RbPrTe4 (P4/nbm), (100) surface, ending in 2 Te over RbPr, from the bulk band edges; HSE (remark: 4f levels left out); ionization potential (IP): 4.34 eV
monoclinic AgSnO(PO4) (C2/c, No. 15), (130) surface, terminated by 2 O over 2 O and O, from the bulk band edges; r²SCAN; conduction band minimum below the vacuum level: 4.62 eV
orthorhombic MgNiSnO4 (Imma, No. 74), (110) surface, terminated by half a layer of Mg over NiSnO4; r2SCAN+U; theoretical band gap at the surface: 2.17 eV
triclinic RbH2I3 (P-1, No. 2); r2SCAN+rVV10; exfoliation energy of the unrelaxed monolayer: 18.3 meV/Å^2; interlayer d-spacing of the bulk: 10.55 Å; minimum interatomic separation between neighbouring layers: 2.43 Å
triclinic Li8Ta2O9 (P-1, No. 2), Dy(Li) defect, 2i, frac. coords. 0.29 0.63 0.05, growth conditions minimizing the defect's E_form; r2SCAN with HSE06 band edges (remark: further charges may be stable); defect formation energy E^f for a mid-gap Fermi level: -1.04 eV
anti-Ruddlesden–Popper Ba4As2O (I4/mmm), (101) surface, ending in Ba over As, from the bulk band edges; r2SCAN+rVV10; conduction band minimum below the vacuum level: 1.38 eV
rhombohedral LuBi(BO3)2 (R-3, No. 148), Sn(Bi) defect; r2SCAN with HSE06 band edges; photoluminescence linewidth at 300 K for recombination of a conduction-band electron with the defect in charge state 0: 0.78 eV
orthorhombic RbLiHfS3 (Cmcm, No. 63), Co(Hf) defect; HSE; ε(+1/-1) − Ev: 0.71 eV; Ec − ε(+1/-1): 1.80 eV; ε(-1/-2) − Ev: 0.87 eV; Ec − ε(-1/-2): 1.64 eV